Calculated properties

At the r2SCAN meta-GGA level, hexagonal BaNi3Li2 [P6/mmm, no. 191] shows a density of electronic states g(E) within roughly 0.2 eV on either side of the Fermi level of 0.438 states/eV per atom, a direction-averaged ω_p of 3.162 eV, an intraband plasma frequency ω_p (E ∥ ab) of 3.476 eV, an ω_p ∥ c of 2.413 eV, a direction-averaged resistivity scaling figure of merit (ρ_0λ) of 19.24 10⁻¹⁶ Ω m² and an in-plane ρλ product of 15.69 10⁻¹⁶ Ω m².
At the r2SCAN meta-GGA level, ZrAgGa2 [P4/mmm] (at 6 GPa) shows a density of electronic states g(E) within roughly 0.2 eV on either side of the Fermi level of 0.319 states/eV per atom and a ⟨v_F⟩ of 6.920 10⁵ m/s.
According to HSE06 hybrid DFT, tetragonal TaNi6Sn [P4/mmm, no. 123] (+2% biaxial strain in the (110) plane) has a density of electronic states g(E) within roughly 0.2 eV on either side of the Fermi level of 0.436 states/eV per atom, a strain energy of 11.38 meV/atom and an average in-plane stress (σ_xx + σ_yy)/2 (tensile > 0) of 7.065 GPa.
According to mTASK, rhombohedral Zr2VFe3 [R-3m, no. 166] (remark: doubtful) has a density of electronic states g(E) within roughly 0.2 eV on either side of the Fermi level of 0.678 states/eV per atom, a DOS spin polarization near E_F of 11.27 % and a largest local spin magnetic moment μ_spin of 2.767 μB.
According to WC, Mg2SiSn [I4/mmm] has a density of electronic states g(E) within roughly 0.2 eV on either side of the Fermi level of 0.366 states/eV per atom and a ⟨v_F⟩ of 11.15 10⁵ m/s.
According to DFT (PBEsol), tetragonal CaNiAlSi2 [I-4m2, no. 119] (on the lattice of CaPdAlSi2) has a density of electronic states g(E) within roughly 0.2 eV on either side of the Fermi level of 0.258 states/eV per atom.
According to OFR2, tetragonal NiTa [P4/nmm, no. 129] has a density of electronic states g(E) within roughly 0.2 eV on either side of the Fermi level of 0.523 states/eV per atom and a ⟨v_F⟩ of 4.280 10⁵ m/s.
At the MS-PBEl level, inverse perovskite La3InO (at 0.5 GPa) shows a density of electronic states g(E) within roughly 0.2 eV on either side of the Fermi level of 0.572 states/eV per atom.
At the HSE06 hybrid DFT level, rhombohedral Hf2In2N [R-3m, no. 166] (at 8 GPa) shows a density of electronic states g(E) within roughly 0.2 eV on either side of the Fermi level of 0.289 states/eV per atom.
At the HSE06 hybrid DFT level, BaRhIrSi2 [I-4m2] shows a density of electronic states g(E) within roughly 0.2 eV on either side of the Fermi level of 0.184 states/eV per atom.
At the optB86b-vdW level, tetragonal MnGaSi [I4/mmm, no. 139] shows a density of electronic states g(E) within roughly 0.2 eV on either side of the Fermi level of 0.650 states/eV per atom.
According to DFT (PBEsol), LaPd2Pt2Ag [Imm2] has a density of electronic states g(E) within roughly 0.2 eV on either side of the Fermi level of 0.748 states/eV per atom, a G_H of 60.47 GPa, a Hill-averaged Young's modulus of 161.0 GPa, a VRH Poisson's ratio of 0.331, a polycrystalline longitudinal sound velocity of 4.276 km s⁻¹ and a transverse elastic wave velocity in the polycrystal of 2.147 km s⁻¹.
At the HISS level, RuPdNi2 [P4/mmm] (on the lattice of MnPdNi2) (remark: doubtful: the cells may be in different spin or electronic states, so their differences needn't come from the stated change) shows a density of electronic states g(E) within roughly 0.2 eV on either side of the Fermi level of 0.406 states/eV per atom.
According to r2SCAN meta-GGA, BaRhCoP2 [I-4m2] has a density of electronic states g(E) within roughly 0.2 eV on either side of the Fermi level of 0.808 states/eV per atom.
According to HSE06 hybrid DFT, PbSiGe2 [C2/m] (+1% uniaxial strain along [010]) has a density of electronic states g(E) within roughly 0.2 eV on either side of the Fermi level of 0.021 states/eV per atom, a strain energy of 0.776 meV/atom and a uniaxial tensile stress (negative in compression) of 1.015 GPa.
At the r2SCAN+SOC level, HfWTi2Si4 [Pm] shows a density of electronic states g(E) within roughly 0.2 eV on either side of the Fermi level of 0.475 states/eV per atom.
At the optB86b-vdW level, rhombohedral InAsO2 [R-3m, no. 166] (on the lattice of InScO2) shows a density of electronic states g(E) within roughly 0.2 eV on either side of the Fermi level of 0.181 states/eV per atom and a ⟨v_F⟩ of 9.106 10⁵ m/s.
According to MS0, orthorhombic Pt5Pd [Cmmm, no. 65] (+4.5% shear strain between [001] and [100]) has a density of electronic states g(E) within roughly 0.2 eV on either side of the Fermi level of 1.575 states/eV per atom, a strain energy of 6.764 meV/atom and a shear stress of 3.511 GPa.
At the HSE12+SOC level, tetragonal Ta2Se [P4/nmm, no. 129] shows a density of electronic states g(E) within roughly 0.2 eV on either side of the Fermi level of 0.383 states/eV per atom.
According to HSE06 hybrid DFT, orthorhombic BaAu2PbTe4 [I222, no. 23] (on the lattice of BaAu2GeTe4) has a density of electronic states g(E) within roughly 0.2 eV on either side of the Fermi level of 0.041 states/eV per atom.
At the HSE06 hybrid DFT level, cubic Ti3Pt [Pm-3n, no. 223] (at 4.5 GPa) shows a density of electronic states g(E) within roughly 0.2 eV on either side of the Fermi level of 0.872 states/eV per atom.
According to r2SCAN meta-GGA, tetragonal Ba3In2Zn [P4/mmm, no. 123] (remark: doubtful) has a density of electronic states g(E) within roughly 0.2 eV on either side of the Fermi level of 0.830 states/eV per atom.
According to AM05, tetragonal BaLaCuO4 [I4mm, no. 107] (+3% biaxial strain in the (001) plane) has a density of electronic states g(E) within roughly 0.2 eV on either side of the Fermi level of 0.236 states/eV per atom.
According to optB88-vdW, Ti2Sn [I4/mmm] has a density of electronic states g(E) within roughly 0.2 eV on either side of the Fermi level of 1.095 states/eV per atom and a ⟨v_F⟩ of 1.862 10⁵ m/s.